Simulation summary

Calculations on WSi$_2$ [Fddd, no. 70] (elements: metals) with DFT (r2SCAN) yield an energy of the cheapest swap of two unlike atoms of 4.21 eV.
Calculations on Y$_2$Ir$_3$Al$_9$ [Cmcm, no. 63] (elements: metals) with DFT (r2SCAN) yield an energy of the cheapest swap of two unlike atoms of 2.12 eV.